First-principles data

Cu5Ru (space group C2/m), (100) surface plane, 11.5 Å film by PBEsol → E_surf 1.90 J/m^2
Zn3MgO4 (space group I4/mmm), (100) surface plane, 10.6 Å film by mBEEF (remark: doubtful: it includes the strain energy of another functional's geometry) → E_surf 0.65 J/m^2